Within rSCAN, LiAgTa2O6 [R3] is found to have a calculated energy band gap of 2.7 eV.

α-W2C [P-3m1] was studied in r²SCAN, where its DOS within ~0.2 eV of EF equals 0.456 states/eV per atom, its average band velocity magnitude at EF equals 7.081 10⁵ m/s, its isotropically averaged Drude plasma energy equals 7.225 eV, its ħω_p,ab equals 6.629 eV, its intraband plasma energy for polarisation parallel to the c axis equals 8.289 eV and its orientationally averaged ρλ figure of merit equals 7.260 10⁻¹⁶ Ω m².

MgScY₂ [P4/mmm, #123] was studied in PET-MAD-S 1.6 (machine-learned potential) (remark: without LO-TO splitting), where its top zone-centre optical mode equals 214 cm^-1.

Within PBEsol, NiRhF6 [R-3] (on the lattice of ZnRhF6) is found to have a DOS within ~0.2 eV of EF of 0.723 states/eV per atom, a DOS spin polarization near EF of -73.20 % and a highest spin magnetic moment among all atomic sites of 1.739 Bohr magnetons.

SSnTe [P3m1, #156] was studied in r2SCAN+D3(BJ) (remark: without LO-TO splitting), where its top zone-centre optical mode equals 299 cm^-1.

Within PBEsol, AlHf₄P [I422, #97] is found to have an incompressibility of 139 GPa.

Y4P3Sb [Cmmm] (on the lattice of Y4As3Sb) was studied in r²SCAN, where its DOS within ~0.2 eV of EF equals 0.079 states/eV per atom.

AsGa₂N₂Sb [P3m1, #156] was studied in SOGGA, where its minimum optical phonon frequency ω_min at the Γ point (imaginary modes negative) equals 71.31 cm^-1.

Within PBEsol, RuVW₄ [P4/mmm, #123] is found to have a DOS within ~0.2 eV of EF of 0.913 states/eV per atom, a G_VRH of 105.5 GPa, a VRH-averaged elastic modulus E of 283.0 GPa, a c11 of 427.3 GPa, a c12 of 222.2 GPa and a c13 of 234.2 GPa.

KSbTe2 [R3m] was studied in PET-MAD-S 1.6 (machine-learned potential), where its minimum optical phonon frequency ω_min at the Γ point (imaginary modes negative) equals 49.35 cm^-1.

Within PBEsol, HfNi₅ [Cmmm, #65] (ε_biax = -3% in the (100) plane) is found to have a minimum optical phonon frequency ω_min at the Γ point (imaginary modes negative) of 116.4 cm^-1.

Within rMS-RPBEl, As₂LaTa [R3̄m, #166] (with the lattice vectors of LaHfAs₂) is found to have a DOS within ~0.2 eV of EF of 0.411 states/eV per atom and an average band velocity magnitude at EF of 3.982 10⁵ m/s.